Within rigid-ion Morse (force field), ordered SrZr0.5Ti0.5O3 [No. 99] (under 2 GPa) (remark: doubtful) is found to have an average volume per atom of 13.1 Å³ per atom.